Simulation summary

Within EAM (force field), the (110) surface plane of AlCo<sub>4</sub>Ti<sub>5</sub> [P4/mmm] (6.1-Å-thick slab) is found to have a surface energy of 1.59 J/m2. The (110) surface plane of BiGaSr<sub>4</sub> [C2/c] (15.1-Å-thick slab) was studied in HSE12 (remark: doubtful: it includes the strain energy of another functional's geometry), where its surface energy equals 0.39 J/m2. The (11-20) surface of Ba2PI [R-3m] (7.0 Å film) was studied in DFT-HSE06, where its surface energy equals 0.56 J/m2. Within rMS-RPBEl, the (0001) surface of NiSnSb [R-3m] (21.1 Å film) is found to have a surface energy of 0.39 J/m2. The (100) surface plane of ordered Ta<sub>0.75</sub>Nb<sub>0.25</sub>P [Imm2] (6.6-Å-thick slab) was studied in DFT (LDA) (remark: doubtful: it includes the strain energy of another functional's geometry), where its surface energy equals 2.89 J/m2. Within GAM, the (100) surface plane of ordered CdSe<sub>0.8</sub>Te<sub>0.2</sub> [I-4] (9.7-Å-thick slab) (remark: doubtful: it includes the strain energy of another functional's geometry) is found to have a surface energy of 0.52 J/m2. The (10-10) surface of Zr3PtNi2Zn3 [P-62m] (12.0 Å film) was studied in DFT-HSE06 (remark: doubtful: it includes the strain energy of another functional's geometry), where its surface energy equals 2.11 J/m2. Within DFT-r2SCAN, the (11-20) surface plane of Ga<sub>2</sub>In<sub>2</sub>N<sub>3</sub>As [R3m] (5.3-Å-thick slab) is found to have a surface energy of 1.00 J/m2. Within DFT-PBEsol, the (010) surface plane of Ag<sub>3</sub>Pt [C2/m] (8.5-Å-thick slab) is found to have a surface energy of 1.41 J/m2. The (010) surface of Ga2SSeTe [Cm] (5.8 Å film) was studied in MS1 (remark: doubtful: it includes the strain energy of another functional's geometry), where its surface energy equals 0.29 J/m2. The (001) surface plane of Hf<sub>2</sub>Sb [I4/mmm] (18.9-Å-thick slab) was studied in r2SCAN+rVV10 (remark: doubtful: it includes the strain energy of another functional's geometry), where its surface energy equals 2.74 J/m2. The (10-10) surface plane of Pt<sub>5</sub>Co [P-62m] (8.2-Å-thick slab) was studied in DFT-r2SCAN, where its surface energy equals 2.00 J/m2. Within DFT-HSE06, the (11-20) surface of LaIrAl2 [R3m] (8.7 Å film) (remark: doubtful: it includes the strain energy of another functional's geometry) is found to have a surface energy of 1.31 J/m2. Within DFT-PBEsol, the (100) surface plane of Sc<sub>2</sub>Se [Pnma] (10.8-Å-thick slab) is found to have a surface energy of 1.03 J/m2. Within r2SCAN+SOC, the (010) surface of Ti2TaAl3 [Cmmm] (17.8 Å film) is found to have a surface energy of 1.71 J/m2. The (001) surface plane of Rh<sub>2</sub>Cr [I4/mmm] (11.0-Å-thick slab) was studied in PET-OMat-S (machine-learned potential), where its surface energy equals 2.11 J/m2. Within DFT-r2SCAN, the (101) surface plane of Cu<sub>2</sub>Ag<sub>3</sub> [P4/nmm] (5.6-Å-thick slab) is found to have a surface energy of 1.20 J/m2. The (110) surface plane of Ga<sub>2</sub>NP [Pmc2<sub>1</sub>] (12.1-Å-thick slab) was studied in DFT-HSE06, where its surface energy equals 0.68 J/m2. Within HSE12s, the (110) surface plane of Pd<sub>2</sub>Ba<sub>3</sub>Ge<sub>4</sub> [C2/m] (15.9-Å-thick slab) (remark: doubtful: it includes the strain energy of another functional's geometry) is found to have a surface energy of 0.70 J/m2. Within DFT-PBEsol, the (100) surface plane of Cu<sub>2</sub>SrSi<sub>2</sub> [I4/mmm] (6.2-Å-thick slab) is found to have a surface energy of 1.26 J/m2. Within r2SCAN+D3(BJ), the (100) surface plane of AlSc<sub>2</sub>N<sub>3</sub> [P2<sub>1</sub>/m] (16.0-Å-thick slab) is found to have a surface energy of 4.19 J/m2. Within DFT-PBEsol, the (11-20) surface plane of In<sub>5</sub>NAs<sub>3</sub>Sb [R3m] (6.3-Å-thick slab) is found to have a surface energy of 0.43 J/m2. The (100) surface of MoAl4 [I4/m] (13.1 Å film) was studied in HISS (remark: doubtful: it includes the strain energy of another functional's geometry), where its surface energy equals 1.98 J/m2. Within PET-OMAD-S (machine-learned potential), the (11-20) surface plane of La<sub>3</sub>P<sub>2</sub> [R-3m] (8.3-Å-thick slab) is found to have a surface energy of 0.79 J/m2.